Computed values

Crystal & Space group & Case & Functional & Remark & Electron work function [eV] \\
\hline
L21 ScCu$_2$Ga & - & (110)-oriented surface, thickness t = 8.6 Å & DFT (PBEsol) & - & 3.91 \\
Sc$_2$FeCo$_3$ & - & film with its surfaces parallel to the (10$\bar{1}$0) planes, ca. 8 Å thick, in the ordered crystal's own setting & DFT (r2SCAN) & doubtful & 3.28 \\
Sc$_2$N & R$\bar{3}$m & (11$\bar{2}$0)-oriented surface, thickness t = 9.6 Å & SOGGA & - & 3.08 \\
CoNiCu$_2$ & R3m & (11$\bar{2}$0)-oriented surface, thickness t = 7.4 Å & DFT (r2SCAN) & - & 4.35 \\
HfVS$_2$Te$_2$ & P2/m & nanosheet, 1 layer thick & DFT (LDA) & - & 5.28 \\
Pd$_7$Cu$_4$Ga & P$\bar{3}$m1 & (10$\bar{1}$0)-oriented surface, thickness t = 11.0 Å & rev-vdW-DF2 & - & 4.92 \\
CaLa$_2$Ni$_4$Ga$_2$ & C2/m & (001)-oriented surface, thickness t = 8.0 Å & MS-B86bl & - & 2.31 \\
Y$_5$Pd$_4$Ga & P4/mmm & (110)-oriented surface, thickness t = 7.4 Å & DFT (r2SCAN) & - & 3.37 \\
Ca$_3$Ag$_2$Zn & Cmmm & (100)-oriented surface, thickness t = 12.8 Å & DFT (PBEsol) & - & 2.94 \\
Mg$_3$Pt$_7$ & - & film with its surfaces parallel to the (100) planes, ~14 Å slab cut parallel to the {110} planes of the cubic parent structure & MS1 & - & 4.16 \\
titanium monoaluminide (TiAl) & I4$_1$/amd & (001)-oriented surface, thickness t = 13.1 Å & MS-B86bl & - & 4.00 \\
L10 VRh & - & (101)-oriented surface, thickness t = 4.3 Å & DFT (r2SCAN) & doubtful: the cells may differ in a second way, such as a distortion that only some of them made, so their differences needn't come from the stated change & 4.70 \\
Hf$_4$IrAu & P4/mmm & (110)-oriented surface, thickness t = 9.1 Å & r²SCAN+D3(BJ) & - & 3.97 \\
Ta$_4$Pt$_5$Zn & P4/mmm & (101)-oriented surface, thickness t = 5.6 Å & r²SCAN+SOC & - & 4.55 \\
SrSc$_2$In$_3$ & P4/mmm & (101)-oriented surface, thickness t = 6.9 Å & hybrid DFT (HSE06) & - & 3.45 \\
YMnSiN & P4/nmm & (100)-oriented surface, thickness t = 5.4 Å & DFT (PBEsol) & - & 3.54 \\